Simulation summary

NiPtGeSi (Pmc2<sub>1</sub>) by revPBE (remark: doubtful: it includes the strain energy of another functional's geometry) => formation energy -0.4 eV/atom
TaHfSe<sub>4</sub>, ultrathin sheet by PBE => work function 4.9 eV
1T-HfSe<sub>2</sub> (P-3m1), ultrathin sheet, 3 layers by LDA => cleavage energy 0.3 J/m2
TaHfC<sub>2</sub> (R-3m) by rev-vdW-DF2 => density of states within about 0.2 eV of the Fermi level 0.280 states/eV per atom, mean Fermi velocity 7.414 10⁵ m/s
TiZrNb<sub>2</sub>O<sub>8</sub> (I-42m) by PBE => volume 11 Å³/atom
MgZnCdHgSe4 (Pm) by PBE => formation energy -0.7 eV/atom
AlOs<sub>2</sub>Ta (Fm-3m) by PBEsol => lattice constant a 6.169 Å, density 16.64 g/cm³, mean distance to the nearest neighbour 2.671 Å, shortest distance between two atoms 2.671 Å
NbSSe (P6<sub>3</sub>mc), ultrathin sheet, 2 layers by PBE => density of states within about 0.2 eV of the Fermi level 0.877 states/eV per atom
Bi<sub>2</sub>Te<sub>3</sub>, neutral V<sub>Te</sub> center (6-fold site) in a sheet, 35-atom cell, Bi-rich by PBE (remark: doubtful: it includes the strain energy of another functional's geometry) => formation energy 1.5 eV
Al<sub>2</sub>Au<sub>2</sub>EuK (Cm) by PBE => lattice constant a 10.87 Å, lattice constant b 4.871 Å, lattice constant c 7.621 Å, β of the conventional cell 133.7 °
SnMg<sub>2</sub>SiN<sub>4</sub> (Pc), neutral Mg<sub>i</sub> center, 32-atom cell, from the pure elements by PBE+D3 (remark: doubtful: it includes the strain energy of another functional's geometry) => formation energy 3.7 eV
AlCoAg (I4mm) by r2SCAN => formation energy 0.0 eV/atom
GaIn<sub>2</sub>SbAs<sub>2</sub>(11-20) surface (P3m1), 4.3 Å film by PBEsol => surface energy 0.4 J/m2
Mo<sub>3</sub>WN<sub>4</sub> (P-3m1), neutral V<sub>N</sub> center (next to 6 Mo), 32-atom cell, from the pure elements by PET-OMAD-S (machine-learned potential) => formation energy 1.6 eV
TiZrBa<sub>2</sub>O<sub>6</sub> (Fm-3m) by MACE-MPA-0+D3(BJ) (machine-learned potential) => formation energy -3.4 eV/atom
LiBr (I4/mmm), neutral H<sub>i</sub> center, under +2% of biaxial strain in the (001) plane, 32-atom cell by r2SCAN+D4 (remark: doubtful) => calculated widest gap near the Fermi level 2.554 eV [experimental value: undoped LiBr (rock salt, Fm-3m): band gap 7.6 eV (mostly low-temperature values)]
In<sub>2</sub>CaP<sub>2</sub>(11-20) surface (P6<sub>3</sub>/mmc), 8.0 Å film by PBEsol => electron affinity 3.6 eV
A15 GaMo<sub>3</sub>, Pb<sub>Ga</sub> center, 1 in 8 by r2SCAN => density of states within about 0.4 eV of the Fermi level 0.451 states/eV per atom
SnZrSe<sub>3</sub>S, ultrathin sheet by PBEsol (remark: doubtful) => work function 5.8 eV
Ga<sub>3</sub>As<sub>2</sub>Sb(010) surface (Imm2), 6.2 Å film by revPBE => calculated band gap 0.0 eV
Nb<sub>4</sub>CN<sub>2</sub> (I-4m2), P<sub>N</sub> center (site 2 of 2), 1 in 10 by MACE-MPA-0 (machine-learned potential) => substitution energy 1.8 eV
MoTaSe<sub>4</sub> (Cm), ultrathin sheet, 1 layer by PBE+D3(BJ) => density of states within about 0.2 eV of the Fermi level 0.614 states/eV per atom
WZrN<sub>2</sub> (P-6m2), neutral V<sub>N</sub> center (next to 2 W and 3 Zr), 32-atom cell, from the pure elements by PET-MAD-S 1.6 (machine-learned potential) => formation energy 1.2 eV
Th<sub>3</sub>Si<sub>2</sub>(101) surface (P4/mbm), 5.4 Å film by r2SCAN => work function 3.1 eV
TiBrCl (P4/nmm), neutral Ti vacancy, 24-atom cell by LDA => net spin moment of the cell 12 μB, largest spin moment on one atom 1.324 μB
MgCdZnO3 (P-3m1) by PBE => formation energy -1.6 eV/atom
NiYSi<sub>3</sub>(100) surface (Cmmm), 3.9 Å film by r2SCAN => work function 4.4 eV
HgCdS<sub>2</sub>(100) surface (Pmn2<sub>1</sub>), 8.3 Å film by HSE06@PBE => electron affinity 4.3 eV
Zr2TiSnN4Cl4 (Fmm2), sheet, 2 layers by r2SCAN+D3(BJ) => cleavage energy 0.2 J/m2
AlGaAs<sub>2</sub> (Cm), Si<sub>Ga</sub> center (site 2 of 2), 1 in 9 by r2SCAN => lattice constant a 6.948 Å, lattice constant b 12.05 Å, lattice constant c 6.924 Å, mean distance from the doped site to its 4 nearest neighbours 2.405 Å, change in volume per atom -0.256 %
TiVP4O14 (P1), neutral V-on-P antisite (site 2 of 4), 40-atom cell by PBE0 => calculated gap between filled and empty levels 3.693 eV, net spin moment of the cell 2 μB, largest spin moment on one atom 0.803 μB
YLuAsBi (R3m), S substituting for Bi, 14.3% S by PBE => density of states within about 0.4 eV of the Fermi level 0.198 states/eV per atom